DFT results

When the reaction Cu(hfac)2(g) + 2 AlH3(N(CH3)3)(g) → Cu(s) + 2 AlH2(hfac)(g) + 2 N(CH3)3(g) + H2(g) (hfac: hexafluoroacetylacetonate) is calculated with RPBE//rev-vdW-DF2 (remark: this method missed its lab check, putting depositions too far uphill), the reaction energy (electronic) is -3.06 eV, the ΔG at 200 °C with each gas at 1 bar is -4.57 eV, the ΔG at 300 °C with each gas at 1 bar is -4.85 eV and the ΔG at 400 °C with each gas at 1 bar is -5.14 eV.